- OH-terminated amorphous SiO₂ (4.1 OH nm⁻²), reaction O-H* + Hf(NMe2)4 → O-Hf(NMe2)3* + HNMe2 (Hf(NMe2)4 = tetrakis(dimethylamido)hafnium) at a full inhibitor layer of (3-aminopropyl)triethoxysilane (bound by APTES + H* → SiC7H18NO2* + C2H6O; 1.4 per nm²), less one molecule per cell,, 1.45 nm² periodic slab model: r²SCAN+rVV10 (remark: not checked against measurements; from a constrained structure, not a true saddle; one patch of a glass that a learned potential made; the slab has a lower form) saddle-point energy relative to the isolated reactants -1.18 eV